Calculated properties

[r²SCAN] Hf4CN3 in Pm-3m: mass density = 13.50 g/cc, decomposition energy ΔEd (compound minus competing phases) = 11 meV per atom, crystal binding energy relative to isolated atoms = 7.66 eV/atom, total DOS at the Fermi energy = 0.26 per eV per atom
[r²SCAN] strontium nickel zinc germanide (Sr₃Ni₆Zn₂Ge) in P3̄m1: mass density = 5.91 g/cc, decomposition energy ΔEd (compound minus competing phases) = 11 meV per atom, crystal binding energy relative to isolated atoms = 3.59 eV/atom, total DOS at the Fermi energy = 0.54 per eV per atom
[optB86b-vdW] Os₃O₃Br₄Cl₂ in Immm: mass density = 6.92 g/cc, decomposition energy ΔEd (compound minus competing phases) = 6 meV per atom
[r²SCAN] ruthenium hydride (Ru₂H) in P3̄1m: mass density = 11.56 g/cc, decomposition energy ΔEd (compound minus competing phases) = 109 meV per atom, crystal binding energy relative to isolated atoms = 4.87 eV/atom, total DOS at the Fermi energy = 0.63 per eV per atom
[r²SCAN] Ba₂InO₃Br in P4/nmm: mass density = 6.06 g/cc, decomposition energy ΔEd (compound minus competing phases) = -23 meV per atom, crystal binding energy relative to isolated atoms = 4.82 eV/atom
[r²SCAN] Y₂PS in R3̄m: mass density = 4.53 g/cc, decomposition energy ΔEd (compound minus competing phases) = -5 meV per atom, crystal binding energy relative to isolated atoms = 5.79 eV/atom, total DOS at the Fermi energy = 0.31 per eV per atom
[r2SCAN+rVV10] Tl₃(HSeO₃)(SeO₄)·2H₂O in P1: mass density = 5.61 g/cc, decomposition energy ΔEd (compound minus competing phases) = 26 meV per atom, crystal binding energy relative to isolated atoms = 3.57 eV/atom
[r²SCAN] lead bromide in I4₁/amd: mass density = 5.04 g/cc, decomposition energy ΔEd (compound minus competing phases) = 43 meV per atom, crystal binding energy relative to isolated atoms = 2.85 eV/atom [measured: PbBr2 (Pnma): cohesive energy = 167.6 kcal/mol (298 K); PbBr2 (orthorhombic, Pnma): density = 6.69 g/cm³ (298 K)]
[PBEsol] palladium silver hydride (PdAgH₂) in R3̄m: mass density = 9.14 g/cc, total DOS at the Fermi energy = 0.14 per eV per atom
[r²SCAN] barium copper indium sulfide (BaCuInS₃) in Cmcm: mass density = 5.13 g/cc, crystal binding energy relative to isolated atoms = 4.07 eV/atom
[r2SCAN+rVV10] thallium(I) arsenate in Imm2: mass density = 8.29 g/cc, decomposition energy ΔEd (compound minus competing phases) = 27 meV per atom, crystal binding energy relative to isolated atoms = 3.86 eV/atom
[r²SCAN] scandium zinc phosphide (ScZn₃P₃) in R3m: mass density = 4.36 g/cc, decomposition energy ΔEd (compound minus competing phases) = 15 meV per atom, crystal binding energy relative to isolated atoms = 3.32 eV/atom
[r²SCAN] calcium copper phosphide (CaCu₂P₂) in P3̄m1: mass density = 4.41 g/cc, crystal binding energy relative to isolated atoms = 3.91 eV/atom, total DOS at the Fermi energy = 0.659 per eV per atom
[r²SCAN] GeSi₂O₆ in P3₁: mass density = 3.20 g/cc, decomposition energy ΔEd (compound minus competing phases) = 28 meV per atom, crystal binding energy relative to isolated atoms = 5.95 eV/atom
[r²SCAN] Be2TaN2 in P-3m1: mass density = 9.34 g/cc, crystal binding energy relative to isolated atoms = 5.93 eV/atom, total DOS at the Fermi energy = 0.149 per eV per atom
[r²SCAN] copper scandium telluride (CuScTe₂) in P3m1: mass density = 5.82 g/cc, decomposition energy ΔEd (compound minus competing phases) = 32 meV per atom, crystal binding energy relative to isolated atoms = 4.01 eV/atom
[r2SCAN+rVV10] zincblende mercury telluride: mass density = 7.84 g/cc, decomposition energy ΔEd (compound minus competing phases) = -157 meV per atom, crystal binding energy relative to isolated atoms = 1.78 eV/atom, total DOS at the Fermi energy = 0.00 per eV per atom [measured: density = 8.21 g/cm³ (zincblende), cohesive energy = 1.53 eV per atom (heats of formation)]
[r²SCAN] NbAlB4 in P6/mmm: mass density = 5.10 g/cc, crystal binding energy relative to isolated atoms = 6.21 eV/atom, total DOS at the Fermi energy = 0.12 per eV per atom
[HSE06+D3] cesium palladium bromide (CsPdBr₃) in Pm3̄m: mass density = 5.73 g/cc
[r²SCAN] La₂ThO₄Se in P4/mmm: mass density = 7.39 g/cc, decomposition energy ΔEd (compound minus competing phases) = 5 meV per atom, crystal binding energy relative to isolated atoms = 7.15 eV/atom
[r2SCAN+rVV10] ilmenite sodium antimonate: mass density = 5.01 g/cc, decomposition energy ΔEd (compound minus competing phases) = -75 meV per atom, crystal binding energy relative to isolated atoms = 4.33 eV/atom [measured: density = 4.95 g/cm³ (brizziite, calculated from X-ray cell)]
[r2SCAN+rVV10] LiPH₂ in P4̄2₁m: mass density = 1.24 g/cc, crystal binding energy relative to isolated atoms = 2.70 eV/atom
[r2SCAN+rVV10] intermetallic K₃AuCd₂Sn₂ in C2/m: mass density = 5.00 g/cc, crystal binding energy relative to isolated atoms = 2.30 eV/atom
[r²SCAN] NaSbBr₂F₂ in P1: mass density = 3.58 g/cc, crystal binding energy relative to isolated atoms = 3.15 eV/atom